Calculated properties

reaction Ti(NH2)Cp2* + H* → Ti(NH2)(Cp)* + CpH* on N/Ti-terminated TiN(100) by harmonic transition-state theory on RPBE//rev-vdW-DF2 (remark: the saddle is only one stage's, and another may be higher; the barrier may be far too high, as the path may not begin at the reactant's lowest pose; DFT didn't follow the whole path) → log10 of the forward reaction rate per site in s⁻¹ at unit coverages and 200 °C 0.4, log10 of the forward reaction rate per site in s⁻¹ at unit coverages and 300 °C 2.5, log10 of the forward reaction rate per site in s⁻¹ at unit coverages and 400 °C 4.0, log10 of the site-normalized backward rate constant in s⁻¹ at unit coverages, 300 °C 1.5
gas-phase dissociation triaz → CH3CHNNNCH(CH3)2 + CH3, parent molecule: the neutral radical of the 1,3-diisopropyltriazenido ligand by CCSD(T)//ωB97X-D3(BJ) (remark: not checked against measurements) → ΔE_diss(0 K) 1.09 eV
the reaction Hf(NH2)F4* → Hf(HF)(NH)F3* on Hf/N-terminated HfN(100) by RPBE//rev-vdW-DF2 → activation barrier relative to the adsorbed reactant 2.49 eV
3C-GaP, phosphorus-site vacancy adjacent to magnesium incorporated on the gallium sublattice, charge -1, spin 1/2, about Cs symmetry, nucleus: Ga with 3 P at 2.38 to 2.46 Å, 3.62 Å from the atom with the most spin, mean of 2 alike by PBEsol on HSE06 geometries → net spin within the atom's Voronoi cell 0.061 electrons